crystal, symmetry, system, theory, remark, average electron effective mass [mₑ]
In2GaP3, "Imm2, #44", -0.75% [100] uniaxial strain, GLLB-SC, -, 0.11
Ge5Si9, "R3m, #160", +1% (10-10) biaxial strain, RPBE, -, 0.29
ordered WS1.75Se0.25, "Cm, #8", -, PBE+D3(BJ), doubtful, 0.49
ordered GaP0.75As0.25, "Amm2, #38", -, DFT (LDA), -, 0.33
diopside (calcium magnesium metasilicate), "C2/c, #15", +1% (001) biaxial strain, DFT-r2SCAN, -, 0.45
Ba2SnGeSe4, -, sheet, vdW-DF-cx, -, 0.27
GeBi2Sb2Te7, P3m1, -, DFT-PBEsol, doubtful: the gap is so narrow that the bands may be inverted, 0.12
ordered CdS0.5Se0.5, "R3m, #160", "(0001) in-plane biaxial strain of +1.5%, no out-of-plane cell relaxation", PBE+D3, -, 0.07
YSc2In2N5, "R-3m, #166", +1.6% (0001) biaxial strain, DFT-PBEsol, -, 0.36
Ba3ZrTi2O9, "P4/mmm, #123", -, DFT-PBE, -, 0.63
GeBiInTe4, -, atomically thin sheet, DFT-PBE, -, 0.24
Mo4SSeTe6, "Pm, #6", +0.75% [010] uniaxial strain, rev-vdW-DF2, -, 0.57